Computed values

[r2SCANh] Al15C8BiS8 [C2]: formation energy = -0.6 eV/atom
[HSE06+D3] Pb23ZnO24 [Amm2]: formation energy = -1.1 eV/atom
[r2SCAN+rVV10] Ti6N5 [C2/m]: formation energy = -1.9 eV/atom
[r2SCAN+rVV10] LaAg(CO3)2 [Pmc21]: formation energy = -2.0 eV/atom